| formula | case | functional | remark | Zn 2p3/2 binding energy (referenced to the vacuum level of the adsorbate-free surface, calibrated to one measured line) [eV] |
|---|---|---|---|---|
| hydroxyl-covered wurtzite-type ZnO(0001) bearing 5.6 bridge-bonded OH groups per square nanometer | surface Zn atom (bonded to 3 O; 1.5 Å below the adsorbate-free surface's top heavy atom) beside intact adsorbed Si2H6, coverage 0.92 × 10¹⁴ cm⁻² | HSE06 ΔSCF on r2SCAN+rVV10 geometries | its lab check passed, but had no case like this; the slab has an unscreened polarization field; the slab's own field lowers the top's lines by roughly 0.2 eV against the substrate's; its calibration, in a metal, may not carry over; at best metastable, as a reacted form is lower; a bond of the surface opens | 1024.59 |